Calculated properties

MgCd [P4/mmm], with the lattice vectors of PdCd
functional: HSE06
calculated band gap: 0.00 eV

Y3ScS4 [Pm-3m]
functional: r2SCAN
longitudinal speed of sound in a polycrystal: 6.094 km/s
transverse speed of sound in a polycrystal: 3.316 km/s
elastic Debye temperature: 403.2 K

RhPtZnIn [Pmmm]
functional: AM05
remark: doubtful: it includes the strain energy of another functional's geometry
formation energy: -0.46 eV per atom

Ta3Mo3Pt2 [R32]
functional: SG4
volume: 16.1 Å³ per atom

Sc3NiGa3Ge2 [P-62m]
functional: HSE06
density of states within about 0.2 eV of the Fermi level: 0.405 states/eV per atom

ZnNi2Si2 [I4/mmm]
functional: PET-OMat-S (machine-learned potential)
remark: doubtful: the cell is unstable against strain in DFT
elastic constant C11: 100.7 GPa
elastic constant C12: 119.9 GPa
elastic constant C13: 133.9 GPa
elastic constant C33: 198.9 GPa
elastic constant C44: -13.95 GPa

CsLiZnO2 [I-4m2]
functional: HLE16
calculated band gap: 3.97 eV

CdMgS2 [Pmn21], +2.4% uniaxial strain along [001]
functional: r2SCANh
calculated smallest direct gap: 3.040 eV

Ba2CaCl6 [P-62m]
functional: PBE0-1/3+SOC
volume: 26.7 Å³ per atom

Ti3W2Al [P4/mmm]
functional: PET-OMat-S (machine-learned potential)
highest zone-centre vibration of the computed cell: 321.8 cm⁻¹

In [Cmcm]
functional: SG4
remark: doubtful
mean Fermi velocity: 13.88 10⁵ m/s

Sc2Ni2Ge [Immm], (010) biaxial strain, ε = +1%
functional: HSE06
calculated band gap: 0.00 eV

NaAlSbH [P63mc], on the lattice of NaAlAsH
functional: HSE06
mean distance to the nearest neighbour: 2.051 Å
mean distance from the Sb site to its 3 nearest neighbours: 2.544 Å

tetragonal SrNbO3
functional: AM05
calculated band gap: 0.00 eV

LaAu2Al [R-3m]
functional: PET-OMat-S (machine-learned potential)
remark: doubtful: it relaxed to a cell whose proportions differ from the given one's by over 8%
lowest optical phonon at the zone centre (negative if imaginary): 72.84 cm⁻¹

RbOsF6 [R-3m]
functional: PBEsol
remark: doubtful
hole mass (harmonic mean over directions): 7.334 m_e

ZrSnPtS6 [P3m1], +2.25% [1-100]/[0001] shear strain
functional: HSE06+D3(BJ)
lowest optical phonon at the zone centre (negative if imaginary): 27.03 cm⁻¹

TaPt2S3Se3 [P3m1], -2.4% uniaxial strain along [1-100]
functional: rVV10
remark: without LO-TO splitting
highest zone-center phonon: 317 cm⁻¹

GaIn4As3P2 [R3m], at 1 GPa
functional: PBE0
volume: 25.8 Å³ per atom

Cs2Al2N2S [C2/m]
functional: LDA
electron effective mass: 0.48 electron masses

SrIn2S4 [I422]
functional: HSE06
electron effective mass: 0.28 electron masses

Cs2ZnGeCl6 [Fm-3m]
functional: PBEsol
electron effective mass: 0.30 electron masses

Hf2BTe [R-3m]
functional: LDA
density of states within about 0.2 eV of the Fermi level: 0.417 states/eV per atom
mean Fermi velocity: 5.230 10⁵ m/s

BaMn2NAs [I4mm]
functional: PBEsol+DMFT
largest lasting moment of a d shell in the paramagnet: 1.578 μB
largest instantaneous moment of a d shell: 2.463 μB
mass enhancement of the quasiparticles: 3.717